{"compound": "ordered Cs₁.₅K₀.₅PO₃F", "space_group": "Pmn2₁, no. 31", "method": "LAK", "remark": "doubtful: it includes the strain energy of another functional's geometry", "E_mix (ref. K₂PO₃F and Cs₂PO₃F, both Pnma) [meV per atom]": 6.458}